compound, symmetry, system, method, remark, result, measured
wurtzite AlAs, P63mc, -, LDA, -, highest phonon frequency at q = 0 for the cell used in the calculation 364.2 cm⁻¹, -
ordered Sn0.125Si0.375Ge0.5, No. 215, "point defect V_{Si}^{×}, 32-atom host supercell, chemical potentials taken from the elemental phases", LDA, -, formation enthalpy 2.07 eV, -
RuIr2NiSi8, No. 65, -, PET-OMat-S (machine-learned potential), -, K0 165 GPa, -
NbMoS2Se2, P-6m2, "neutral Se vacancy, 24-atom cell", PBE+D3(BJ), -, mean outward relaxation of the nearest neighbours around the defect -0.045 angstrom; displacement d_max of the most displaced host atom 0.049 angstrom, -
Ti4C3N, No. 221, "point defect S_{N}, 1 of 4 replaced", PBE, -, density of electronic states g(E) within roughly 0.4 eV on either side of the Fermi level 0.272 states/eV per atom, -
D022 TiAl3, -, "(100)-oriented surface, 5.8 Å thick film", LDA, -, calculated E_gap 0.00 eV, "bulk TiAl3 (phase not stated): band gap = 0 eV (metallic, no gap)"
HfZrTi2O8, No. 82, -, PBEsol, -, cell volume per atom 10.5 Å³ per atom, -
rutile TiO2, No. 136, "(110)-oriented surface, 9.9 Å thick film", PET-OMAD-S+D3(BJ) (machine-learned potential), -, γ_surf 1.31 J m⁻², "TiO2 (rutile, P42/mnm): mean surface energy = 2.2 J/m² (calorimetry)"
CoZnOS, No. 156, "(11-20)-oriented surface, 3.4 Å thick film", LDA, -, density of electronic states g(E) within roughly 0.2 eV on either side of the Fermi level 0.989 states/eV per atom; spin polarization P close to the Fermi level -67.09 %; maximum local spin moment 2.198 Bohr magnetons, -
In5AlAs4P2, No. 25, -, r²SCAN, -, mean separation ⟨d⟩ between arsenic and its 4 closest neighbors 2.609 angstrom, -
Cs3ZnBr5, I4/mcm, "Cu substituting for Zn, 1 in 4", PBEsol, -, total spin moment per cell 1.001 Bohr magnetons; maximum local spin moment 0.422 Bohr magnetons, -
scheelite-type BaWO4, I41/a, "(001) surface, 6.5 Å film", rSCAN, doubtful: it includes the strain energy of another functional's geometry, γ_surf 0.43 J m⁻², -
InTaO4, -, "(001) film, about 8 Å thick, with Te for the outermost O", PBEsol, -, calculated lowest direct band-gap energy E_dir 0.666 eV, -
SrF2, -, "(110)-oriented film, thickness ≈ 8 Å, Ba substituted for the outermost Sr", PBEsol, doubtful, EA 0.70 eV, -
NaMgAs, No. 129, -, rSCAN, -, calculated largest Eg near the Fermi energy 1.503 eV; calculated ε(lowest unoccupied) − ε(highest occupied) 1.503 eV, -
Co2PtNiSi4, No. 6, "point defect Al_{Si} (site 1 of 4), doped with 12.5% aluminum", MS2, -, density of electronic states g(E) within roughly 0.4 eV on either side of the Fermi level 0.250 states/eV per atom, -